{"formula": "amorphous In-Ga oxide (In:Ga = 1:2)", "case": "O atom (bonded to 1 In and 2 Ga; 2.23 Å from the defect) at an O vacancy with one H 2.7 Å away (charge -1; as H on metal; the missing O was bonded to 1 In and 2 Ga; the metals nearest to the vacant site are Ga at 0.8 Å, In at 2.3 Å, Ga at 2.8 Å, Ga at 3.2 Å and Ga at 3.5 Å)", "xc": "LAK on r²SCAN geometries", "remark": "such values missed their lab check; a learned potential made the glass; metals trap two of the electrons, and in HSE06 such forms are almost never as stable as charge +1", "quadrupole coupling C_Q of ¹⁷O [MHz]": 5.24}
{"formula": "Ge(100)-(2×1):H with one H bonded to each Ge of every dimer", "case": "band of the bend of GeH bonded to three Ge (4 modes per cell) at the reacting site before the step Ge-H* + HfCl4 → Ge-HfCl3* + HCl, cell covering 1.3 square nanometres", "xc": "rev-vdW-DF2", "remark": "not checked against measurements", "infrared intensity (per cell, field normal to the surface) [km/mol]": 0.6}
{"formula": "migration of F interstitials along the (110) twin boundary in NiSi with the MnP structure", "xc": "r²SCAN", "remark": "not checked against measurements; some host atoms leave their sites in the lowest form", "segregation energy from the same defect in bulk NiSi (negative if bound) [eV]": -0.86}
{"formula": "amorphous indium gallium zinc oxide with an atomic ratio of In:Ga:Zn = 2:1:1", "case": "Ga atom (bonded to 4 O; to 5 O without the defect; 2.95 Å from the defect) at an O vacancy holding one H (charge +1; as H on metal; the missing O was bonded to 1 In, 2 Ga and 1 Zn; nearest metals Ga at 1.8 Å, Zn at 1.8 Å, In at 2.2 Å, Ga at 2.9 Å and In at 3.7 Å)", "xc": "r²SCAN", "remark": "such values missed their lab check; a learned potential made the glass", "quadrupole coupling C_Q of ⁷¹Ga [MHz]": 19.9, "field-gradient asymmetry η": 0.53}
{"formula": "aqueous SiF₃-N(CH₃)SiH₃ + F⁻ reaction (Si–N cleavage, SiCN cluster model)", "case": "with 3 extra explicit water molecules and 1 M etchant, via an associative route", "xc": "r²SCAN-D4/SMD//B3LYP-D4", "remark": "this method missed its lab check", "Gibbs energy of the fourth transition state relative to the separated reactants (Si-N breaks, 25 °C) [kJ/mol]": -39.1, "Gibbs energy of the product complex relative to the separated reactants (25 °C) [kJ/mol]": -60.0}
{"formula": "SiH₂I₂* on NbSi₂(101̄2) (Si-terminated) with 6.5 Br per nm² pre-adsorbed", "case": "1.53 nm² of surface per periodic cell", "xc": "RPBE//rev-vdW-DF2", "remark": "the same calculation in rev-vdW-DF2 missed its lab check on clean surfaces; the surface itself rearranges", "adsorption energy (negative if bound) [eV]": 0.29}
{"formula": "interstitial O near the orthorhombic Hf₀.₅Zr₀.₅O₂(100)/amorphous SiO₂ interface", "case": "distance to interface 1 = 4.8 Å, in a-SiO₂, CN(Si) = 2 at q = 0, CN(Si) = 2 at q = -2", "xc": "r²SCAN", "remark": "one site in one model; shallow levels aren't counted; the defect moves or rebonds away from this site; its depth differs with its charge", "stable charge with the Fermi level at the VBM of orthorhombic Hf0.5Zr0.5O2 [e]": 0.00, "stable charge with the Fermi level at the CBM of orthorhombic Hf0.5Zr0.5O2 [e]": -2}
{"formula": "free-standing single-layer graphene", "case": "one impact of a neutral 50 eV Ar atom, polar angle 0°, aim offset 0.1 Å from the middle of the largest open gap between the top atoms, incoming line 1.32 Å from C (top) and 1.36 Å from C (top), 0 K substrate", "xc": "r²SCAN molecular dynamics", "remark": "not checked against measurements; one trajectory, not a mean", "number of the slab's bonds left broken": 0.00}
{"formula": "gas-phase abstraction Rh(EtCp)(chd) + F → Rh(cyclo[C(CHCH3)CHCHCHCH])(chd) + HF", "case": "chd: 1,3-cyclohexadiene", "xc": "transition-state theory with Eckart tunneling on ωB97M-V//ωB97X-D3(BJ)", "remark": "not checked against measurements; in ωB97M-V at 300 °C it's limited by collisions, so only an upper bound; overstated, as the saddle lies below the reactants", "log10 of the reaction probability per collision (100 °C, high-pressure limit)": 0.0, "log10 of the reaction probability per collision (200 °C, high-pressure limit)": 0.0, "log10 of the reaction probability per collision (300 °C, high-pressure limit)": 0.0, "log10 of the reaction probability per collision (400 °C, high-pressure limit)": 0.0}
{"formula": "amorphous In-Zn-O with In:Zn = 1:3", "case": "Zn atom (bonded to 4 O; 3.87 Å from the defect) at interstitial H (charge +1; as a hydroxyl; nearest metals Zn at 2.4 Å, Zn at 2.5 Å, Zn at 2.7 Å, In at 2.8 Å and Zn at 3.0 Å)", "xc": "r²SCAN", "remark": "not checked against measurements; a learned potential made the glass; without the cell's charged background, about 0.2 eV higher per unit of positive charge; with the core hole its sign may differ", "initial-state Zn 1s binding-energy shift (relative to its element's mean in the defect-free film) [eV]": -0.20, "initial-state Zn 1s binding-energy shift (relative to the same atom without the defect) [eV]": 0.04}
{"formula": "Zn/Zr co-substituted wurtzite AlN with cation-site fractions of 8.33% Zn and 8.33% Zr", "case": "(0001) film with ε_xx = ε_yy = +2% in the film plane, one Al₄₀Zn₄Zr₄N₄₈ SQS supercell, all dipoles reversed together via the layered hexagonal structure", "xc": "LDA", "remark": "the same calculation in r2SCAN+rVV10 missed its lab check; real films switch at far lower fields", "intrinsic coercive field from the path's steepest slope (forward) [MV/cm]": 20.4, "intrinsic coercive field from the path's steepest slope (backward) [MV/cm]": 20.8}
{"formula": "water-induced Sc–O bond scission in aqueous ScF₂(H₂O)-OSc(OH)₂(H₂O) (a molecular model of Sc₂O₃)", "case": "hydrolyzed in pure water, 3 more waters included explicitly", "xc": "ωB97M-V/C-PCM//B3LYP-D4", "remark": "this method missed its lab check; includes the metal's uptake of water; the metal may hold too few waters; forms with a further bridge, which can be much lower, were left out", "Gibbs energy of the reactant complex relative to the separated reactants (25 °C) [kJ/mol]": -125.7, "Gibbs energy of the transition state relative to the separated reactants (Sc-O breaks, 25 °C) [kJ/mol]": -74.7, "Gibbs energy of the product complex relative to the separated reactants (25 °C) [kJ/mol]": -96.5}
{"formula": "gaseous Pd(allyl)2", "case": "name: bis(allyl)palladium", "xc": "G0W0@ωB97X-D3(BJ)//ωB97X-D3(BJ)", "remark": "not checked against measurements", "binding energy of occupied level 13 (counted from the highest, with levels of like energy grouped) [eV]": 16.4, "binding energy of occupied level 14 (counted from the highest, with levels of like energy grouped) [eV]": 18.5, "binding energy of occupied level 15 (counted from the highest, with levels of like energy grouped) [eV]": 21.6, "binding energy of occupied level 16 (counted from the highest, with levels of like energy grouped) [eV]": 25.1}
{"formula": "trigonal yttrium oxyfluoride", "case": "Ni(Y) center", "xc": "r²SCAN", "unpaired electrons (charge +2)": 1, "unpaired electrons (charge 0)": 3, "unpaired electrons (charge -1)": 2, "unpaired electrons (charge -2)": 1, "unpaired electrons (charge -3)": 0.0, "local moment on the Ni atom (charge +2, in its PAW sphere) [μB]": 0.89}
{"formula": "vacancy on the Ga site near the interface of SiO₂ on both polar surfaces of GaN", "case": "0.6 Å into the GaN from interface 1 (Ga-face (0001) GaN against SiO₂), site bonded to 3 N + 1 O", "xc": "HSE06", "remark": "one site in one model; a metastable level; a nearby site is lower; a lower state of another sort isn't counted; includes a wider rearrangement of the stack; the carrier is trapped on other atoms nearby; this method missed its lab check; includes rebonding", "vertical level above valence band of GaN (charge 0 to -1) [eV]": 4.00, "relaxation energy after the vertical transition (charge 0 to -1) [eV]": 1.06, "vertical level above valence band of GaN (charge -1 to 0) [eV]": 0.42, "relaxation energy after the vertical transition (charge -1 to 0) [eV]": 2.53, "mass-weighted displacement ΔQ between the charge states (0/-1) [amu^½ Å]": 29.9}
{"formula": "Si2CN4", "sg": "Aea2", "case": "S on N's site, on the 8b site with 1 C neighbours at a mean 1.21 Å", "xc": "r²SCAN", "distance from the S atom to its nearest neighbour, C (charge -2) [Å]": 1.82, "displacement of the S atom from the lattice site (charge -2) [Å]": 0.43}
{"formula": "clean Co(0001)", "case": "F atom (bonded to 3 Co of the surface; one of 2 alike) of reacted SF4 (split into F2S (on Co) and 2 × F (on Co)), adsorbed at a surface density of 1.19 × 10¹⁴ per cm²", "xc": "r²SCAN on r²SCAN+rVV10 geometries", "remark": "other products may be lower", "Bader charge of F (ground state) [e]": -0.69, "Bader charge of F (with the core hole, counting its charge) [e]": -0.06, "adsorbate's gain of Bader electrons with the core hole (which overstates the charge transfer)": 0.40}
{"formula": "B-tantalum pentoxide", "case": "Cr(Ta) center", "xc": "DD-RSH-CAM", "remark": "less sure for a partly filled d or f shell; this method missed its lab check", "transition level above valence band (+1/-1) [eV]": 1.70, "transition level below conduction band (+1/-1) [eV]": 3.94}
{"formula": "amorphous SrTiO₃ with one added Mo atom", "case": "charge state 0, averaged over the lowest-energy site in each cell", "xc": "PBEsol on r²SCAN geometries", "remark": "not checked against measurements; a learned potential made the glass", "solution energy (against bulk Mo) [eV]": 2.46, "solution energy (against a free Mo atom) [eV]": -4.66}
{"formula": "zinc-blende gallium arsenide", "case": "Taᵢ center, charge +1, spin 1, about C3v symmetry, nucleus: Ga with 4 As at 2.38 to 2.55 Å and 1 Ta at 2.69 Å, 2.69 Å from the atom with the most spin, mean of 3 alike", "xc": "r²SCAN on HSE06 geometries", "net spin on the atom (in its Voronoi cell) [electrons]": 0.044}
{"formula": "zinc blende Al0.67Sc0.33N with Zn on 4.17% of the cation sites and O on 4.17% of the anion sites", "case": "stress-free, one quasi-random Al30Sc16Zn2N46O2 cell", "xc": "HSE06 on r²SCAN+rVV10 geometries", "remark": "not checked against measurements", "highest filled level relative to the wurtzite phase's (aligned at the anions) [eV]": -0.15, "lowest empty level relative to the wurtzite phase's (aligned at the anions) [eV]": -0.62}
{"formula": "wurtzite aluminum nitride", "sg": "P6₃mc, no. 186", "case": "Zr(Al)-Sc(Al) complex, charge -1, spin 1, about Cs symmetry, nucleus: Sc with 4 N at 2.07 to 2.13 Å, part of the defect, 2.79 Å from the atom with the most spin", "xc": "DD-PBE0 on HSE06 geometries", "remark": "transition-metal guests' couplings missed their lab check; the orbital term is left out, and may be large", "isotropic ⁴⁵Sc hyperfine coupling a [MHz]": 0.43, "axial ⁴⁵Sc hyperfine coupling b (A∥ = a + 2b) [MHz]": 7.29}
{"formula": "GaAs (F-43m) with Hg replacing 1.56% of the Ga atoms (3.4×10²⁰ cm⁻³)", "case": "neutral dopants in a periodic supercell, undoped r2SCAN lattice parameters, without SOC", "xc": "LAK on r²SCAN geometries", "remark": "not checked against measurements", "number of free holes per dopant": 1}
{"formula": "F at the Σ19 (116)[1-10] symmetric tilt grain boundary in bcc W", "case": "one solute atom per 0.62 nm²", "xc": "r²SCAN", "remark": "only its sign was checked against measurements; the host has moments that may be an artifact", "Rice-Wang change in the work of separation per solute atom (negative if embrittling) (solute left where the cleavage finds it) [eV]": -3.02, "change in the work of separation per area (solute left where the cleavage finds it) [J/m²]": -0.78}
{"formula": "β-Si3N4(0001) with 6.0 NH2 and 6.0 NH per nm²", "case": "band of the N-H stretch of hydrogen-bonded NH bonded to two Si (the lower in wavenumber of 2 such; one mode per cell) at the reacting site before the step N-H* + N-Hf(NH2)3* → (N)2Hf(NH2)2* + NH3 (earlier: HfCl4 binds at N-H and loses Cl as HCl, then NH3 replaces the grafted group's Cl with NH2, releasing HCl (three times)), 1.5 nm² cell", "xc": "rev-vdW-DF2", "remark": "such values missed their lab check in r2SCAN+rVV10", "harmonic wavenumber [cm-1]": 2986}
{"formula": "amorphous Ga-Zn-O with Ga:Zn = 1:2", "case": "O atom (bonded to 1 Ga and 2 Zn; 2.35 Å from the defect) at interstitial H (charge -1; as a hydroxyl; nearest metals Zn at 2.3 Å, Zn at 2.4 Å, Zn at 2.4 Å, Zn at 2.7 Å and Ga at 2.9 Å)", "xc": "HSE06 on r²SCAN geometries", "remark": "such values missed their lab check; a learned potential made the glass; it may ionize in a larger cell; metals trap two of the electrons, and in HSE06 such forms are almost never as stable as charge +1; includes a lasting rearrangement of the glass", "quadrupole coupling C_Q of ¹⁷O [MHz]": 5.47}
{"formula": "beta-gallium oxide", "case": "Zn(Ga)-N(O) complex, charge +3, spin 1/2, on the Ga site with 4 O at a mean 1.84 Å and the O site with 3 Ga at a mean 1.91 Å, about Cs symmetry, nucleus: Ga with 6 O at 1.86 to 2.25 Å, 2.62 Å from the atom with the most spin", "xc": "PBEsol on HSE06 geometries", "net spin on the atom (in its Voronoi cell) [electrons]": 0.009}
{"formula": "third TS of the aqueous Si(OH)₃-OSiH₃ + H₃PO₄ reaction (Si-O bond-breaking pathway, cluster model of SiO₂)", "case": "2 further explicit waters, etchant at 1 mol/L, associative path; at this point: Si-O breaks", "xc": "B3LYP-D4/C-PCM", "Si-O distance (bond to the leaving group) [Å]": 2.241, "magnitude of the imaginary frequency [cm-1]": 83}
{"formula": "bare amorphous-InGaZnO₄ surface", "case": "band of the antisymmetric C-H stretch of CH3 bonded to Ga (2 modes per cell) at the reacting site after the step AlMe2* → AlMe* + Me* (earlier: AlMe3 monomer dissociates at its bond to Me), cell covering 1.2 square nanometres", "xc": "r²SCAN+rVV10", "remark": "one small patch, and a learned potential made the glass; the product may have lower forms", "mean length of the stretching bonds [Å]": 1.092, "Cartesian force constant between the bond's two atoms (along the bond) [eV/Å²]": 30.8}
{"formula": "wurtzite-phase CdS (P6_3mc) with an Cl concentration of 5.5×10²⁰ cm⁻³ (2.78% of the S sites)", "case": "ordered neutral dopants, r2SCAN+rVV10 lattice parameters of the pristine host, spin-orbit coupling neglected", "xc": "TASK on r²SCAN geometries", "remark": "the same calculation in HSE06 missed its lab check", "computed change in the band gap (undoped host with as many electrons in jellium) [eV]": -0.049, "rise of the absorption edge (undoped host with as many electrons in jellium) [eV]": 0.926, "optical effective mass (undoped host with as many electrons in jellium) [m_e]": 0.394, "unscreened plasma energy (undoped host with as many electrons in jellium) [eV]": 1.39}
{"formula": "quartz (silica)", "sg": "P3₂21, no. 154", "case": "Zr(Si)-As(Si) complex, M_tot = 0 μ_B at q = +1, M_tot = 1 μ_B at q = 0", "xc": "r²SCAN", "remark": "one charge is never the lowest (negative U); one vibration describes it poorly; such barriers missed their lab check, and real ones can be far lower", "classical capture barrier from the configuration-coordinate curves (hole capture at charge 0) [eV]": 0.06, "Marcus capture barrier (hole capture at charge 0) [eV]": 0.04}
{"formula": "the reaction Co(iPr-amd)2(g) + 2/3 Si3H8(g) → CoSi2(s) + 4 CH3CCH(g) + 2 CH3CN(g) + 26/3 H2(g) + N2(g)", "case": "iPr-amd: N,N'-diisopropylacetamidinate", "xc": "r²SCAN+rVV10//rev-vdW-DF2", "remark": "this method missed its lab check, putting depositions too far uphill", "electronic reaction energy [eV]": 12.57, "reaction free energy with each gas at 1 bar (200 °C) [eV]": 0.99, "reaction free energy with each gas at 1 bar (300 °C) [eV]": -1.00, "reaction free energy with each gas at 1 bar (400 °C) [eV]": -3.00}